formula & symmetry & case & functional & remark & result \\
\hline
Ti$_{2}$CSb$_{2}$ & P-3m1, #164 & - & r²SCAN+rVV10 & - & energy of exfoliation 26.4 meV/Å² \\
KGeH$_{3}$ & P2$_{1}$/m, #11 & - & r²SCAN+rVV10 & - & theoretical density 2.36 g/cm³; energy of cohesion 2.59 eV/atom \\
ZrBr$_{2}$ & R3m, #160 & - & r2SCAN meta-GGA & or more & highest hole effective mass in any crystal direction 50 m_0 \\
CaV$_{2}$O$_{6}$ & I4/mmm, #139 & - & r2SCAN meta-GGA & - & volume 13 Å³/atom \\
LiGaH$_{4}$ & I4$_{1}$, #80 & - & HSE06 hybrid DFT & - & calculated E$_{g}$^dir 5.75 eV \\
Sr$_{2}$GeC$_{3}$H$_{2}$ & R-3m, #166 & - & r2SCAN meta-GGA & - & volume 16 Å³/atom \\
RbPb$_{3}$O$_{3}$F$_{3}$ & R3, #146 & - & HSE06 hybrid DFT & - & calculated E$_{g}$^dir 2.30 eV \\
Na$_{4}$InBr$_{5}$ & I4/m, #87 & - & the Bethe-Salpeter equation (on r²SCAN's bands) & - & energy of the first bright exciton relative to the lowest singlet exciton 0.000 meV; offset above S$_{1}$ of the lowest singlet exciton that is not optically dark 0.000 meV \\
Cs$_{2}$PbF$_{4}$ & I4/mmm, #139 & - & r2SCAN meta-GGA & - & theoretical density 5.26 g/cm³; signed distance to the hull of all other phases (positive above) 12 meV/atom; energy of cohesion 3.84 eV/atom \\
MgIrAl$_{2}$ & P4$_{2}$/mnm, #136 & - & DFT (PBE) & - & transport spin polarisation P$_{t}$ (negative for minority spin) 0.0 % \\
LiCdInS2 & P3m1 & - & DFT (PBEsol) & - & clamped-ion dielectric permittivity ε(∞) 6.23; min. optical phonon freq. (Γ point) 37 1/cm; highest Γ-point phonon frequency including LO–TO splitting 434 1/cm; frequency of Li vibrating in phase with its periodic images 299 1/cm \\
CdICl & P3m1, #156 & - & r²SCAN+rVV10 & - & theoretical density 5.05 g/cm³; signed distance to the hull of all other phases (positive above) 42 meV/atom; energy of cohesion 2.39 eV/atom \\
Pb$_{4}$As$_{3}$ & R-3m, #166 & - & r²SCAN+rVV10 & - & volume 28 Å³/atom \\
LiTc$_{2}$Rh$_{3}$ & Amm2, #38 & no spin & r2SCAN meta-GGA & - & formation energy per atom -0.1 eV/atom \\
Li$_{7}$PbSi$_{2}$ & Cmmm, #65 & - & DFT (PBEsol) & - & magnetic moment per atom 0.0 μ_B/atom \\
ThScIn2Sn4 & P4/mmm & no spin & r²SCAN+rVV10 & - & formation energy per atom -0.4 eV/atom \\
CsLuCdTe$_{3}$ & Cmcm, #63 & - & r²SCAN+rVV10 & - & static dielectric constant 12 \\
β-HfMo$_{2}$O$_{8}$ & C2/c, #15 & - & r2SCAN meta-GGA & - & formation energy per atom -2.5 eV/atom \\
CaTh2S3 & I4/mmm & - & r²SCAN+rVV10 & - & photon-energy span of the optically clear window above the lowest-lying plasmon mode 0.00 eV; spectral bandwidth of optical hyperbolicity 0.44 eV; CIELAB chroma C*$_{ab}$ 46; L* 77; a* 1; b* value 46 \\
TlErP$_{2}$Se$_{6}$ & P2$_{1}$, #4 & - & r²SCAN+rVV10 & - & formation energy per atom -0.7 eV/atom \\
V$_{2}$Mo$_{2}$O$_{11}$ & C2, #5 & - & r²SCAN+rVV10 & - & formation energy per atom -2.3 eV/atom \\
CCl$_{4}$ & I-43m, #217 & - & r²SCAN+D4 & - & volume 28 Å³/atom \\
RbNaPdO$_{2}$ & P2$_{1}$/m, #11 & - & HSE06 hybrid DFT & - & calculated E$_{g}$^dir 3.58 eV \\
LiSnAsTe & Pca21 & - & r²SCAN, of the electrons alone, at long wavelengths & - & optical refractive index 2.919; double refraction 0.406 \\